Calculated properties

ordered Mg0.5Hg0.5Se (P1) / r2SCAN+rVV10 (remark: without LO-TO splitting) / highest optical phonon frequency at Γ: 314 cm⁻¹